Within a fit to the RPA's screening (on r2SCAN's bands), BBeN₂Na (space group Ima2, no. 46) is found to have an inverse screening length of 1.32 Å⁻¹.

lead fluoride (space group P-3m1, no. 164) was studied in a fit to the RPA's screening (on r2SCAN's bands), where its inverse screening length equals 1.30 Å⁻¹.

Ge₂P₂S₆ (space group C2/m, no. 12) was studied in a fit to the RPA's screening (on r2SCAN's bands), where its inverse screening length equals 1.23 Å⁻¹.

Se₅Sn₃Te (space group P31m, no. 157) was studied in a fit to the RPA's screening (on r2SCAN's bands), where its inverse screening length equals 1.20 Å⁻¹.